Computed values

pristine Si(001)(2×1), band of the symmetric Ge-H stretch of GeH3 bonded to Ge (one mode per cell) at the reacting site after the step GeH4(g) → GeH3* + H* (at neighbouring atoms of two dimers in one row (bare Ge and bare Ge)), simulation cell of 2.4 nm²; rev-vdW-DF2 (remark: the product may have lower forms); mean length of the stretching bonds 1.541 Å
β-Si3N4(0001) covered with NH2 (6.0 nm⁻²) and NH (6.0 nm⁻²), band of the N-H stretch of hydrogen-bonded NH2 bonded to two Si (the lower in wavenumber of 2 such; one mode per cell) at the reacting site after the step N-H* + MoF6 → N-MoF5* + HF, simulation cell of 1.5 nm²; PBEsol (remark: the product may have lower forms); mean length of the stretching bonds 1.078 Å
AlN(10-10) with NH2 and H coadsorbed one per site on all first-layer Al and N atoms respectively, band of the antisymmetric Al-N stretch of NH bonded to three Al (mixed with the skeletal bend at NH bonded to three Al; one mode per cell) at the reacting site after the step N-H* + HfCl4 → N-HfCl3* + HCl, simulation cell of 0.9 nm²; PBEsol (remark: the product may have lower forms); mean length of the stretching bonds 1.880 Å
(101) surface of α-cristobalite SiO2 with 4.9 Q³ silanols/nm², band of the Si-O stretch of OH bonded to Si (mixed with the bend of OH bonded to Si; motion of the slab's own bonds; 2 modes per cell) at the reacting site before the step Mo(CO)6 → Mo(CO)5* + CO, simulation cell of 1.6 nm²; PBEsol; mean length of the stretching bonds 1.642 Å
hydroxylated α-Al2O3(0001), with 15.3 bridging OH per nm², band of the O-H stretch of hydrogen-bonded OH bonded to two Al (one mode per cell) at the reacting site after the step O-H* + SiCl4 → O-SiCl3* + HCl, 1.4 nm² cell; PBEsol (remark: the product may have lower forms); mean length of the stretching bonds 0.974 Å
bare Ru(0001), band of the antisymmetric Ru-N stretch of NH2 bonded to two Ru (one mode per cell) at the reacting site after the step NH3 → NH2* + H* (NH3 dissociates at a bond to H), 1.0 nm² cell; r2SCAN+rVV10 (remark: the product may have lower forms); mean length of the stretching bonds 2.107 Å; Cartesian force constant between the bond's two atoms (along the bond) 7.3 eV/Å²
hydroxylated bixbyite-phase In2O3(111) with 3.4 × 10¹⁴ bridging OH per cm², band of the O-H stretch of weakly hydrogen-bonded OH bonded to three In (the higher in wavenumber of 2 such; one mode per cell) at the reacting site after the step O-H* + HfCl4 → O-HfCl3* + HCl, simulation cell of 1.8 nm²; rev-vdW-DF2 (remark: the product may have lower forms); mean length of the stretching bonds 0.983 Å
Ge(100)-(2×1):H with one H bonded to each Ge of every dimer, band of the antisymmetric C-H stretch of CH2 bonded to C and N (2 modes per cell) at the reacting site after the step Ge-H* + Hf(NEtMe)4 → Ge-Hf(NEtMe)3* + HNEtMe, simulation cell of 1.3 nm²; r2SCAN+rVV10 (remark: the product may have lower forms); mean length of the stretching bonds 1.103 Å; Cartesian force constant between the bond's two atoms (along the bond) 26.8 eV/Å²
4H-SiC(0001), with one OH on each top Si atom, band of the O-H stretch of hydrogen-bonded OH bonded to Si (one mode per cell) at the reacting site after the step O-H* + SiMe3(NMe2) → O-SiMe3* + HNMe2, 1.0 nm² cell; r2SCAN+rVV10 (remark: an idealized termination; the product may have lower forms); mean length of the stretching bonds 0.965 Å; Cartesian force constant between the bond's two atoms (along the bond) 47.3 eV/Å²; hydrogen-bond length from H to C 2.15 Å
hydroxylated m-HfO2(-111) with 2.3 terminal and 2.3 bridging OH groups per nm², band of the O-H stretch of hydrogen-bonded OH bonded to two Hf (the lower in wavenumber of 2 such; one mode per cell) at the reacting site after the step O-H* + Hf(OMe)4 → O-Hf(OMe)3* + MeOH, simulation cell of 1.3 nm²; r2SCAN+rVV10 (remark: the product may have lower forms); mean length of the stretching bonds 0.989 Å; Cartesian force constant between the bond's two atoms (along the bond) 37.0 eV/Å²; hydrogen-bond length from H to O 1.79 Å